ZnO (wurtzite, P6_3mc) (stress-free, lowest unconstrained path found for polarization reversal in 48 formula units) was studied in r2SCAN+rVV10, where its V/N_cation at the transition state equals 23.88 Å³, its saddle-point c/a ratio equals 1.599 and its computed E_g (at the transition state) equals 1.23 eV. Within PBEsol ΔSCF on r2SCAN+rVV10 geometries, a Cl atom (bonded to Si, and to Ru of the surface) of intact adsorbed SiMe2Cl2 on (2×2)-O/Ru(0001) (0.25 ML, hcp hollow) (0.99 nm⁻² coverage) (remark: not checked against measurements; at best metastable, as a reacted form is lower) is found to have a core-level Cl 2p3/2 binding-energy shift (relative to Cl bonded to Si in gaseous SiMe2Cl2, after adding the adsorbate-free surface's work function) of -0.89 eV. Within BEEF-vdW on rescaled rev-vdW-DF2 geometries, substitutional Pt at the Ti site 1.8 Å below the Si-terminated C54-TiSi₂(111) surface (a < b < c setting) (remark: the same calculation in rev-vdW-DF2 missed its lab check on pure metals; the clean surface is partly reconstructed) is found to have a Pt-for-Ti substitution energy vs. solid platinum and titanium of 1.09 eV and a segregation energy E_seg with respect to the same type of site at a depth of 4.7 Å (negative if this site is favoured) of -0.37 eV. an isolated neutral N–I atom pair (head-on approach along the lowest potential curve found, at the stated c.m. energy) was studied in scalar-relativistic Hartree-Fock (remark: not checked against measurements), where its distance of closest approach r_0 at E = 1 eV equals 1.745 Å, its distance of closest approach r_0 at E = 3 eV equals 1.598 Å, its distance of closest approach r_0 at E = 10 eV equals 1.396 Å, its distance of closest approach r_0 at E = 30 eV equals 1.187 Å, its distance of closest approach r_0 at E = 100 eV equals 0.932 Å and its distance of closest approach r_0 at E = 300 eV equals 0.680 Å. a free-standing (100) film of 8 cation layers cut from tetragonal (P42/nmc) HfO2 (indexed on a 3.6 × 3.6 × 5.2 Å cell, with 2 × (O replaced by 2 F) on each face per 37 Å² cell) was studied in r2SCAN on r2SCAN+rVV10 geometries (remark: not checked against measurements), where its energy of the parent bulk crystal relative to the bulk monoclinic (P21/c) phase equals 147.5 meV per cation. CN on the (110) surface of molybdenum was studied in optB88-vdW//rev-vdW-DF2 (remark: the same calculation in rev-vdW-DF2 missed its lab check), where its E_form (ref. CH₄(g), NH₃(g), H₂(g)) equals 0.43 eV. rutile TiO₂ codoped with 1 Al_Ti and 1 Sb_Ti per 16 f.u. (lowest arrangement found, stress-free, space group Fmm2) was studied in r2SCAN+rVV10 (remark: not checked against measurements), where its oxygen character of the valence-band-edge states equals 0.98 and its Ti weight at the conduction band minimum (CBM) equals 0.94. A C atom (in C2H5S; bonded to 2 H, C and S) of reacted EtSH (split into C2H5S (on Ru) and H (on Ru)) on bare RuAl(110) (coverage 1.00 per nm²) was studied in PBEsol ΔSCF on r2SCAN+rVV10 geometries (remark: not checked against measurements; other products may be lower), where its core-level C 1s binding-energy shift (relative to C bonded to 2 H, C and S in gaseous EtSH, after adding the adsorbate-free surface's work function) equals -2.24 eV. An O atom (neighbours Ga at 1.76 Å (which has 4 O), Ga at 1.81 Å (4 O); 2.56 Å from the defect) at an O vacancy holding one H (charge -1; as H on metal; the missing O was bonded to 3 Ga; nearest metals Ga at 1.5 Å, Ga at 1.7 Å, Ga at 2.2 Å, Ga at 2.9 Å and Ga at 3.4 Å) in Ga₂O₃ with an amorphous structure was studied in r2SCAN ΔSCF (remark: not checked against measurements; a learned potential made the glass; metals trap two of the electrons, and in HSE06 such forms are almost never as stable as charge +1; includes a lasting rearrangement of the glass; without the cell's charged background, about 0.2 eV higher per unit of positive charge), where its ΔBE(O 1s) relative to the O mean in the defect-free film equals -0.87 eV. The reaction GeH4 → GeH3* + H* (with the H going to the surface's N, opening one of the surface's Si-N bonds) on a-Si₃N₄ surface bearing 4.3 NH₂ groups and 4.3 NH groups per nm² (1.16 nm² periodic slab, gas held at 10 Pa) was studied in transition-state theory on r2SCAN+rVV10 (remark: this method missed its lab check on sticking probabilities; its edge-sharing tetrahedra may be unusually reactive; one patch of a glass that a learned potential made; the slab has a lower form), where its Arrhenius activation energy E_a with the adsorbed state as initial state, T = 250 °C equals 1.08 eV, its log10 of the prefactor of the reaction from the adsorbed state in s⁻¹ at 250 °C equals 12.2, its log k (base 10, k in s⁻¹) for the surface reaction from the adsorbed state at 250 °C equals 1.8, its log10 of the backward rate constant (s⁻¹) at 250 °C equals 6.2 and its log10 of the site-normalized forward reaction rate in s⁻¹ at 250 °C, treating the reaction as irreversible equals -6.2. Within transition-state theory on rev-vdW-DF2//r2SCAN+rVV10, the reaction H* + H* → H2(g) (recombinative desorption) at two top atoms that surface each other across a trough (Si-H and Ge-H) on H-covered Si(110) (1.25 nm² simulation cell) (remark: r2SCAN+rVV10 missed its lab check on barriers) is found to have a log10(k/s⁻¹) at 400 °C of -0.2, a log10(k/s⁻¹) at 600 °C of 3.2, a log10(k/s⁻¹) at 800 °C of 5.4 and a log10(k/s⁻¹) at 1000 °C of 6.8. the gas-phase reaction Pt(dmae)2 → Pt(dmae) + dmae (dmae: 2-dimethylaminoethoxo) was studied in a collision-limit estimate on CCSD(T)//PBE0-D3(BJ) (remark: not checked against measurements), where its maximum possible log10 k∞ at 200 °C, k∞ in s⁻¹ equals -37.4, its maximum possible log10 k∞ at 300 °C, k∞ in s⁻¹ equals -26.9 and its maximum possible log10 k∞ at 400 °C, k∞ in s⁻¹ equals -19.5. Within CCSD(T)//ωB97X-D3(BJ), gaseous GeMe2Br (name: bromodimethylgermanium) (remark: not checked against measurements) is found to have a vertical ionisation energy (VIE) of 7.91 eV, an adiabatic ionization energy of 6.88 eV, a vertical electron affinity EA_v of 1.35 eV, an EA_adiab of 2.17 eV and an anion vertical electron detachment energy (VEDE) of 2.78 eV. Within LAK on r2SCAN geometries, an O atom (neighbours Zn at 2.05 Å (which has 4 O), In at 2.16 Å (5 O), In at 2.28 Å (5 O), In at 2.38 Å (5 O); 2.35 Å from the defect) with the most spin in its sphere at interstitial H (charge 0; as H on metal; nearest metals Zn at 1.7 Å, In at 2.0 Å, Zn at 3.1 Å, In at 3.2 Å and Ga at 3.3 Å) in amorphous In-Ga-Zn-O (In:Ga:Zn = 2:1:2) (remark: a learned potential made the glass; the structure isn't a minimum in HSE06; this form is never the stable one in HSE06) is found to have a spin-up minus spin-down s-electron count in the atomic PAW sphere of 0.005 electrons and a p-projected spin density integrated over the atomic PAW sphere of 0.184 electrons. Within HSE, interstitial N in ZnInGaO4 (space group R3m) (with the pure elements as reservoirs) (remark: a lower state may be missing; not checked against measurements) is found to have a ΔH_f (E_F = E_VBM + E_g/2) of 3.85 eV, a thermodynamically stable charge state at E_F = E_VBM + E_g/2 of 1 e, a defect formation energy at the valence band maximum (q = +3) of -0.20 eV, a defect formation energy at the valence band maximum (q = +2) of 0.85 eV, a defect formation energy at the valence band maximum (q = +1) of 2.33 eV and a defect formation energy at the valence band maximum (q = 0) of 4.54 eV. the gas-phase reaction MoOF4 + Si(NH2)4 → Mo(NHSi(NH2)3)(OH)F4 (second reactant: a molecular model of an amino group; surface modeled: silicon nitride) was studied in transition-state theory with Eckart tunneling on r2SCAN-D4//ωB97X-D3(BJ) (remark: not checked against measurements; another of the model's groups binds in the highest saddle, which may lie too low; part of the path wasn't followed, so the barrier may be higher), where its log10(k_∞/cm³ molecule⁻¹ s⁻¹) at 100 °C equals -25.0, its log10(k_∞/cm³ molecule⁻¹ s⁻¹) at 200 °C equals -23.2, its log10(k_∞/cm³ molecule⁻¹ s⁻¹) at 300 °C equals -21.9 and its log10(k_∞/cm³ molecule⁻¹ s⁻¹) at 400 °C equals -21.0. the reaction Al(hfac)(CH3)2* → Al(hfac)(CH3)* + CH3* on Al-terminated θ-CuAl2(001) (hfac: hexafluoroacetylacetonate) was studied in harmonic transition-state theory on r2SCAN+rVV10//rev-vdW-DF2 (remark: the same calculation in rev-vdW-DF2 missed its lab check on barriers; the barrier may be too low, as DFT didn't follow the whole path), where its log10 of the rate constant of the forward reaction in s⁻¹ at 200 °C equals 9.4, its log10 of the rate constant of the forward reaction in s⁻¹ at 300 °C equals 9.9, its log10 of the rate constant of the forward reaction in s⁻¹ at 400 °C equals 10.3, its log10 of the reverse rate coefficient in s⁻¹ per surface site at 300 °C, for unit coverages of the reacting species equals 6.4 and its log₁₀ of the surface reaction probability per collision from the gas phase at 300 °C equals 0.0. Ta (space group Im-3m, cubic) (uniaxial tension along [111] superimposed on a constant hydrostatic pressure of 8 GPa, other stress components relaxed, stress and strain relative to the hydrostatic state) was studied in r²SCAN, where its length of the most stretched Ta–Ta bond at 0% tensile strain equals 2.825 Å, its length of the most stretched Ta–Ta bond at 1% tensile strain equals 2.853 Å, its length of the most stretched Ta–Ta bond at 2.5% tensile strain equals 2.896 Å, its length of the most stretched Ta–Ta bond at 5% tensile strain equals 2.966 Å, its length of the most stretched Ta–Ta bond at 7.5% tensile strain equals 3.037 Å and its length of the most stretched Ta–Ta bond at 8.8% tensile strain equals 3.072 Å. Within r²SCAN, a Ga atom (bonded to 5 O; to 4 O without the defect; 2.95 Å from the defect) at interstitial H (charge -1; as a hydroxyl; nearest metals In at 2.5 Å, In at 2.6 Å, In at 2.6 Å, Ga at 2.9 Å and In at 3.0 Å) in amorphous In-Ga-Zn-O (In:Ga:Zn = 1:2:1) (remark: such values missed their lab check; a learned potential made the glass; it may ionize in a larger cell; metals trap two of the electrons, and in HSE06 such forms are almost never as stable as charge +1; includes a lasting rearrangement of the glass) is found to have a ⁷¹Ga quadrupolar coupling constant C_Q of 24.7 MHz and a η (EFG) of 0.43. the gas-phase reaction Hf(nPr)(OMe)3 → Hf(OMe)3 + nPr was studied in ωB97M(2)//PBE0-D3(BJ) (remark: not checked against measurements), where its enthalpy of bond dissociation at 298 K equals 303.9 kJ/mol. Si–N bond cleavage in Si(NH₂)₃-NHBH₂ (a cluster model of SiBN) by HF in aqueous solution (3 added explicit waters, c(etchant) = 1 mol/L, along the associative path) was studied in PBE0-D3(BJ)/SMD//B3LYP-D4 (remark: this method missed its lab check), where its Gibbs energy ΔG of the post-reactive complex relative to the reactants at infinite separation (25 °C) equals -86.2 kJ/mol. The initial uptake of bis(cyclopentadienyl)dimethylhafnium after the inhibitor aniline (100 Pa; a full layer wherever it stays) on bare W(110) as against amorphous SiO₂ with 4.1 × 10¹⁴ OH/cm² (precursor supplied at 10 Pa) was studied in transition-state theory on optB88-vdW//r2SCAN+rVV10 (no better than guessing on published processes) (remark: r2SCAN+rVV10 missed its lab check on sticking probabilities; first steps on ideal surfaces, not a film's selectivity; one patch of a glass that a learned potential made; the slab has a lower form; this approach missed its lab check on selectivity; uptake on W(110) is rough), where its decadic logarithm of the uptake rate ratio r(W(110))/r(SiO₂) at 150 °C equals -4.5, its decadic logarithm of the uptake rate ratio r(W(110))/r(SiO₂) at 250 °C equals -5.2 and its decadic logarithm of the uptake rate ratio r(W(110))/r(SiO₂) at 350 °C equals -5.6. gaseous HfOBr2 (name: dibromooxohafnium) was studied in CCSD(T)//ωB97X-D3(BJ) (remark: not checked against measurements), where its vertical ionisation energy (VIE) equals 10.96 eV, its adiabatic ionization energy equals 10.36 eV, its vertical electron affinity EA_v equals 2.10 eV, its EA_adiab equals 2.23 eV and its anion vertical electron detachment energy (VEDE) equals 2.30 eV. aqueous [MoO2(C6H5O)(OH)(H2O)2] (distorted octahedral, singlet, ligand bound by 1 phenolic O; ligand, in any protonation state: phenolate) was studied in ωB97M-V/SMD//B3LYP-D4 with no outer waters, where its IAO net charge q(Mo) equals 1.87 e, its intrinsic atomic orbital charge on the phenolate ligand equals -0.46 e, its mean intrinsic atomic orbital (IAO) charge per oxo group equals -0.62 e, its IAO partial charge of the OH ligand equals -0.42 e, its average IAO charge per water ligand equals 0.12 e and its highest IAO charge on any H atom equals 0.431 e.